Q: What does r2SCAN meta-GGA give for Au on the Pd site (12-fold site) in orthorhombic Pd₇ZrAs₂ in Fmmm (on 1 of 21 sublattice sites)?
A: The substitution energy E_sub is 0.68 eV.

Q: What does HSE06 hybrid DFT give for Sb on the Ge site (next to 1 S) in monoclinic ordered Sn₀.₂₅Ge₀.₇₅S₀.₅Te₀.₅ in Pm (on 1 of 12 sublattice sites) (remark: doubtful: it includes the strain energy of another functional's geometry)?
A: The substitution energy E_sub is 0.83 eV.

Q: What does DFT (PBEsol) give for Ni substituting for Co (next to 4 Co and 8 Fe) in Fe4Co3Pd in I4/mmm (1 in 12)?
A: The substitution energy E_sub is 0.04 eV.

Task: estimate the HSE06 hybrid DFT result for Si substituting for C (site 1 of 2) in Ti5C3P2 in R-3m (1 in 12).
Answer: substitution energy E_sub 2.90 eV

Q: What does r2SCAN meta-GGA give for Ni on the Ru site (site 1 of 2) in orthorhombic Ru₂TaTi in Cmmm (on 1 of 12 sublattice sites)?
A: The substitution energy E_sub is 0.55 eV.

Q: What does BEEF-vdW give for Y on the Pt site in pyrite-type platinum pernitride (on 1 of 8 sublattice sites) (remark: doubtful: it includes the strain energy of another functional's geometry)?
A: The substitution energy E_sub is -2.29 eV.

Task: estimate the HSE06 hybrid DFT result for Al substituting for Ge (site 2 of 5) in Sn6Ge5Si in P3m1 (1 in 15).
Answer: substitution energy E_sub -0.34 eV

Q: What does HSE06 hybrid DFT give for Y substituting for Hf in HfGeO4 in P4/nbm (1 in 8)?
A: The substitution energy E_sub is 2.95 eV.

Q: What does DFT (PBEsol) give for Se on the Te site (site 2 of 2) in rhombohedral Pd₃RhTe₆ in R3 (on 1 of 18 sublattice sites)?
A: The substitution energy E_sub is 0.10 eV.

Q: What does PET-OMat-S (machine-learned potential) give for Au on the Pd site in orthorhombic Ag₃PdBa₄ in Pmm2 (on 1 of 4 sublattice sites)?
A: The substitution energy E_sub is -0.44 eV.

Task: estimate the r2SCAN meta-GGA result for Zr on the Ti site (site 1 of 5) in tetragonal Ta₃Ti₅N₄ in P4mm (on 1 of 20 sublattice sites).
Answer: substitution energy E_sub 0.71 eV

Task: estimate the r2SCAN meta-GGA result for Pt on the Pd site (site 3 of 4) in rhombohedral Pd₂₀Te₇ in R3̄ (on 1 of 20 sublattice sites).
Answer: substitution energy E_sub 0.52 eV